Calculated properties

Q: What does r²SCAN give for Ag₃CrF₆ [C2/c, No. 15] (remark: the magnetic order is undecided)?
A: The total magnetic moment per atom is 0.30 μ_B/atom.

Task: estimate the the study of adsorption in HSE06+D4 (starting from r²SCAN's structures) result for the (100) surface of zincochromite (ZnCr₂O₄).
Answer: E_ads of CO (HSE06+D4) -0.93 eV

Q: What does r²SCAN give for the (10-11) surface of Ta8Nb4N11 [R-3m]?
A: The WF is 4.98 eV.

Q: What does r²SCAN give for the (201) surface of Mg₅SnV₁₂O₃₆ [C2/m, No. 12] (remark: may be polar)?
A: The surface energy is 0.73 J/m^2.

Task: estimate the r²SCAN result for the (011) surface of La₃GaN [Cmcm, No. 63].
Answer: surface energy 0.77 J/m^2

Q: What does r²SCAN give for Sr₂CoRuO₆ [P4/mbm, No. 127]?
A: The V/N is 11.8 Å3/atom.

Task: estimate the r²SCAN, against HSE06's band edges result for a hydrogen interstitial defect (Hᵢ) in ordered Ga₀.₅Al₀.₅Sb [Pmm2, No. 25].
Answer: position of the defect's donor level below E_CBM 0.82 eV, acceptor energy level EA measured from the top of the valence band 0.40 eV, deepest defect energy level (above the VBM or below the CBM, whichever is closer) 0.40 eV and formation energy of H_i⁺ at the VBM 1.50 eV

Task: estimate the r²SCAN result for W₈TcSi [Pmma, No. 51].
Answer: total magnetic moment per atom 0.00 μ_B/atom

Q: What does r²SCAN give for BaCu2GeSe4 [P3121]?
A: The density ρ is 5.41 g/cm³, the energy relative to competing phases is 6 meV atom⁻¹ and the cohesive energy Ec is 3.83 eV per atom.
In the lab, BaCu2GeSe4 (trigonal, P31) shows a density of 5.462 g/cm³ (single crystal, from X-ray cell).

Q: What does r²SCAN give for Mo3CoGe8 [C2/m] (remark: the magnetic order is undecided)?
A: The total magnetic moment per atom is 0.00 μ_B/atom.

Task: estimate the G0W0 from r²SCAN (with r²SCAN's spin-orbit coupling added) result for Ba₂AcZr₃AsO₈ [P4/nmm, No. 129].
Answer: minimum vertical band gap from one-shot GW with spin-orbit coupling 2.18 eV and calculated minimum direct gap minus fundamental gap from G0W0 with spin-orbit coupling 0.03 eV

Q: What does r²SCAN give for interstitial He in Lu2OsAl3 [R-3m] (remark: in a cell of 24 atoms)?
A: The interstitial helium binding energy is -2.41 eV and the change in cell volume induced by one extra helium atom is 6.9 Å3.

Q: What does r²SCAN+rVV10 give for the (100) surface of CaY2Se4 [I-42d]?
A: The surface energy is 0.83 J/m^2.

Q: What does r²SCAN+rVV10 give for Hf₂N₂S [P3̄m1, No. 164]?
A: The modulus of elasticity in shear is 91 GPa and the Young's modulus E is 233 GPa.

Task: estimate the HSE06 result for Ba(N₃)₂ [Fddd, No. 70].
Answer: total magnetic moment per atom 0.00 μ_B/atom

Task: estimate the r²SCAN+rVV10 result for 2H-CrS₂ [P6₃/mmc, No. 194].
Answer: formation enthalpy -0.71 eV per atom